[DFT (r2SCAN)] LaMg₄Ag₅ [P4/mmm, No. 123]: lightness (L*) = 88, a* value = 0.00, CIELAB b* = -3, C* (CIELAB color) = 3